a shorted capacitor of tetragonal (P4mm) PbZr0.5Ti0.5O3 (001) between Ag(001) electrodes, 17 cation planes thick, ending in (Zr,Ti)O2, ordered alloy, fcc Ag strained to fit the film, abrupt single-domain model / r2SCAN+rVV10 (remark: not checked against measurements) / mid-film ε⊥ (vs. bulk clamped to the film's in-plane lattice): -1.0 % / average out-of-plane polar cation–anion displacement in the bulk: 0.42 Å
4H-SiC in P63mc, Ti on Si's site next to interstitial N, 4H polytype, charge -1, Cs symmetry, local vibrational mode: the 4th highest of 4, in a phonon gap / DFT (r2SCAN) / kinetic energy distribution (KED) fraction for one carbon atom 1.38 Å from the defect's nitrogen: 0.24 / kinetic energy fraction of the mode localized on a C atom near the defect: 0.14 / mode kinetic energy fraction on the defect N: 0.13 / kinetic energy distribution (KED) fraction for one titanium atom 1.82 Å from the defect's nitrogen: 0.09 / modal KE fraction (nearby Si, higher value of 2): 0.05 / modal KE fraction (nearby Si, lower value of 2): 0.05
gas-phase dissociation MoMeF → MoMe + F / B2GP-PLYP-D3(BJ)//ωB97X-D3(BJ) (remark: not checked against measurements) / energy required to break the bond at T = 0 K: 5.17 eV
nickel disilicide (NiSi2) in Fm-3m, (311) face, outer planes as cut: Si/Si/Ni/Si at depths of 0.0/0.8/1.2/1.6 Å / optB88-vdW//rev-vdW-DF2 (remark: not checked against measurements) / WF: 4.90 eV; vs observed: NiSi2 (Fm-3m): work function 5.03 eV
6-atom antimony nucleus on the clean monoclinic HfO2(-111) surface, minimum-energy configuration found, non-reacted with the surface / r2SCAN+rVV10 (remark: this method missed its lab check; a larger cell may hold a lower, longer shape) / energy per atom to break the cluster up completely into isolated adatoms on the surface: 1.34 eV / reaction energy for cluster(N) → cluster(N−1) + isolated adatom, all adsorbed: 2.09 eV / cluster binding energy per atom with respect to atoms in vacuum (> 0 if bound): 2.56 eV / dissociation energy into adsorbed 4-atom and 2-atom clusters: 1.04 eV / dissociation energy into adsorbed 3-atom and 3-atom clusters: 0.80 eV
bixbyite indium(III) oxide, As dopant on an O site (As_O), charge state +1, As relaxed off-center / hybrid DFT (HSE06) / interatomic distance between As and the closest of the oxygen atoms neighboring it or its unrelaxed position: 1.86 Å / k_stretch(As–O) for the O closest to As among those adjacent to it or to its initial site: 15.2 eV/Å² / interatomic distance between As and the closest of the indium atoms neighboring it or its unrelaxed position: 2.39 Å / k_stretch(As–In) for the In closest to As among those adjacent to it or to its initial site: 13.7 eV/Å² / distance r(As–In) for the 2nd to 3rd nearest of the In atoms adjacent to As or to its site before relaxation: 2.58 Å / k_stretch(As–In) for the 2nd–3rd nearest In neighbouring As or its starting site: 7.6 eV/Å²
gas-phase reaction PH3 + NH3 → PH2(NH2) + H2 / transition-state theory on PBE0-D3(BJ) (remark: not checked against measurements; the barrier from the reactants' complex may be much higher) / log10 of the rate per molecule in s⁻¹ at a co-reactant partial pressure of 100 Pa and 200 °C: -23.8 / log10 of the rate per molecule in s⁻¹ at a co-reactant partial pressure of 100 Pa and 300 °C: -19.1 / log10 of the rate per molecule in s⁻¹ at a co-reactant partial pressure of 100 Pa and 400 °C: -15.7
diamond cubic Si in Fd-3m, Sb on Si's site next to interstitial C, charge +1, atom: C with 3 Si at 1.73 to 1.81 Å, part of the defect / HSE06 ΔSCF on r2SCAN geometries (remark: such values missed their lab check; one k-point can split like atoms by about 0.3 eV) / C 1s core-level binding energy shift relative to substitutional C on the Si site in charge state 0: -2.25 eV
bare W(110), bis(ethylbenzene)molybdenum adsorbed on a full inhibitor layer of acetylacetone (enol) (bound by Hacac → C5H7O2* + ½ H2; 2.7 per nm²), 1.48 nm² cell, gas at 10 Pa / transition-state theory on optB88-vdW//r2SCAN+rVV10 (remark: not checked against measurements; with estimated vibrations) / lg θeq for molecular adsorption at 250 °C, with no reactions considered: -6.4
an O vacancy in amorphous In-Ga-Zn oxide (In:Ga:Zn = 1:3:6), 154-atom sample no. 4 / HISS (remark: a learned potential made the glass; not checked against measurements; corrected for the glass's own relaxation) / (+2/0) charge transition level below the conduction band minimum, between the most stable site of each charge state: 0.30 eV
reduced-density amorphous InGaZnO4 (ρ = 5.24 g cm⁻³), O atom (neighbours Ga at 1.89 Å (which has 4 O), Ga at 2.00 Å (3 O), In at 2.16 Å (5 O); 2.86 Å from the defect) at an O vacancy (charge 0; the missing O was bonded to 1 Ga and 2 Zn; nearest metals Ga at 1.4 Å, Zn at 1.6 Å, Zn at 2.4 Å, Zn at 3.2 Å and In at 3.5 Å), broadening width 1 eV, energies corrected to reproduce the experimental peak in ZnO / LAK with a full core hole on r2SCAN geometries (remark: not checked against measurements; a learned potential made the glass) / O K-edge absorption intensity at the top of peak 1 of 2 (as a cross section): 1.09 Mb / X-ray absorption cross-section σ at the 2nd of 2 O K-edge peaks: 0.69 Mb
dissociative electron attachment to gas-phase C2F5Cl yielding F⁻ and CF2ClCF2, parent molecule: chloropentafluoroethane / B2GP-PLYP-D3(BJ)//ωB97X-D3(BJ) (remark: not checked against measurements) / thermodynamic threshold energy at 0 K: 1.83 eV